First-principles data

gaseous Cr(OAc)3, name: tris(acetato)chromium; B2GP-PLYP-D3(BJ)//ωB97X-D3(BJ) (remark: not checked against measurements); IE_v: 9.37 eV; IE_ad: 8.68 eV; electron affinity E(optimized neutral) − E(optimized anion): 1.56 eV; vertical electron detachment energy of the anion: 3.50 eV
magnesium aluminate (Fd-3m), spinel, shear system (111)[1-10], other stress components relaxed; RPBE (remark: past the first instability in r2SCAN); shear stress (true) at 28% applied shear strain: 12.2 GPa; shear stress (true) at 31.5% applied shear strain: 13.3 GPa; shear stress (true) at 35% applied shear strain: 14.1 GPa; shear stress (true) at 38.5% applied shear strain: 14.7 GPa; shear stress (true) at 40.3% applied shear strain: 14.7 GPa; shear stress (true) at 42% applied shear strain: 14.7 GPa